Simulation summary

Ta$_{6}$Mo (I4/mmm, No. 139), (101) facet, 9.6 Å film by PBEsol → surface energy 3.00 J/m²
InAsP$_{2}$Se$_{6}$ (P2$_{1}$, No. 4) by MACE-MPA-0 (machine-learned potential) (remark: doubtful: it relaxed to a cell whose proportions differ from the given one's by over 8%) → mean atomic volume 30.1 Å3/atom
CdMgZn$_{3}$O$_{5}$ (P1, No. 1) by r2SCAN → mean bond length at the Mg site for 4-fold coordination 1.964 Å
KN$_{3}$ (R$\bar{3}$m, No. 166), (11$\bar{2}$0) facet, 4.1 Å film by HSE06 → calculated minimum direct band gap 5.085 eV
InGaB$_{2}$N$_{4}$ (I$\bar{4}$2m, No. 121), neutral B vacancy ($\mathrm{V_{B}}$), 32-atom cell by r2SCAN → average nearest-neighbor outward relaxation at the defect site 0.414 Å, maximum change in position of a host atom 0.414 Å
BaTaIr (P4/nmm, No. 129) by PET-MAD-S 1.6 (machine-learned potential) → mean atomic volume 28.7 Å3/atom
Ca2Al2O5 (Ima2), Zr substituting for Ca, 1 in 8 by r2SCAN+D3(BJ)-ATM → total magnetization of the cell 2 μ_B, maximum atom-resolved spin moment 0.706 μ_B
Na$_{5}$PO$_{4}$Te (P4/nmm, No. 129) by PBEsol (remark: doubtful) → hole effective mass (harmonic mean over directions) 1.621 m₀
CuAl2-type FeSn$_{2}$ by PBEsol (remark: not the ground state) → E$_{form}$ -0.07 eV per atom
Pb$_{3}$SSe$_{2}$ (C2/c, No. 15), (010) facet, 6.4 Å film by r2SCAN+rVV10 → WF 4.34 eV
PdIr2Si2 (C2/m) by r2SCAN → cell length a 6.977 Å, cell parameter along the b axis 4.040 Å, c 5.124 Å, ρ 12.58 g/cc, mean distance to the closest neighbouring atom 2.427 Å, mean bond length at the Pd site for 6-fold coordination 2.569 Å
BaSnBi2 (Cmcm) by MACE-MPA-0 (machine-learned potential) (remark: without LO-TO splitting) → highest phonon wavenumber at q = 0 (without LO–TO splitting) 99 cm-1
inverse trirutile Cr$_{2}$TeO$_{6}$ by HSE06 → magnetic moment 0.67 Bohr magnetons per atom
Fe$_{3}$Co$_{2}$Pt$_{7}$Ni$_{2}$ (P4/mmm, No. 123) by PBEsol → E$_{form}$ -0.14 eV per atom
WMoS$_{2}$Se$_{2}$, N substituting for S ($\mathrm{N_{S}}$) (next to 2 Mo and 1 W) in a sheet, 1 in 12 by vdW-DF-cx → calculated largest energy gap near the Fermi level 0.946 eV, calculated energy separation between the highest filled and lowest empty states 0.055 eV
Al$_{5}$GaP$_{5}$As (P1, No. 1) by PBEsol → hole effective mass (harmonic mean over directions) 0.303 m₀, Voigt–Reuss–Hill shear modulus 45.59 GPa, Young's modulus (Voigt–Reuss–Hill average) 115.8 GPa, maximum zone-centre phonon frequency ω$_{max}$ of the modelled cell 435.3 cm-1, ΔH$_{mix}$ relative to Ga$_{6}$P$_{5}$As (C2) and Al$_{6}$P$_{5}$As (C2) 3.358 meV/atom, isotropic Poisson ratio (VRH) 0.270
VNi (P4/nmm, No. 129), Co substituting for Ni ($\mathrm{Co_{Ni}}$), 1 in 16 by AM05 → electronic DOS in a window of about ±0.4 eV centered on the Fermi energy 0.948 states/eV per atom
Sc$_{3}$Cu$_{2}$Ga$_{9}$ (C2/m, No. 12), Hf substituting for Sc ($\mathrm{Hf_{Sc}}$) (next to 2 Cu and 10 Ga), 1 in 6 by HISS → electronic DOS in a window of about ±0.4 eV centered on the Fermi energy 0.254 states/eV per atom
Sr$_{2}$LaMn$_{2}$O$_{7}$ (I4/mmm, No. 139), neutral O vacancy ($\mathrm{V_{O}}$) (site 2 of 3), 48-atom cell by PBEsol → electronic DOS in a window of about ±0.4 eV centered on the Fermi energy 0.189 states/eV per atom, electron spin polarization in an energy window around E$_{F}$ -2.06 %, total magnetization of the cell 26.95 μ_B, maximum atom-resolved spin moment 3.051 μ_B
Y$_{2}$PdGa$_{2}$ (C2/m, No. 12), (010) facet, 6.4 Å film by BEEF-vdW → electronic DOS in a window of about ±0.2 eV centered on the Fermi energy 0.977 states/eV per atom
Pd$_{14}$AuBi (P4/mmm, No. 123), neutral Pd vacancy ($\mathrm{V_{Pd}}$) (site 5 of 5), 32-atom cell, from the pure elements by r2SCAN → E$_{form}$ 1.04 eV
V6MnIn (Pm-3), neutral Mn vacancy, 32-atom cell by MS-PBEl → electronic DOS in a window of about ±0.4 eV centered on the Fermi energy 1.034 states/eV per atom
Pd$_{2}$CuIn (P4/mmm, No. 123), Co substituting for Cu ($\mathrm{Co_{Cu}}$), 1 in 8 by LDA → total magnetization of the cell 1.627 μ_B, maximum atom-resolved spin moment 1.655 μ_B
HfSn3S2Se6 (P2/m), Cl substituting for S, 1 in 4 by MACE-MPA-0+D3(BJ) (machine-learned potential) → substitution energy E$_{sub}$ -0.80 eV